Computed values

According to r²SCAN+rVV10, La in place of Hf at the 180° domain wall on (100) in polar orthorhombic (Pca21) HfO2 (with the tetragonal pattern kept and the polar layers in register, charge -1, defect at (0, 0, 0) of the non-polar parent's cell, one defect per 51 Å² of wall) has a distance from La to its nearest bonded neighbor at the lowest-energy domain-wall site of 2.24 Å, a Bader charge of La at its most stable site at the domain wall of 2.14 e, a minimum bond length at La in the domain where the defect is lowest in energy of 2.21 Å and a net atomic charge of La from Bader analysis, preferred domain of 2.14 e.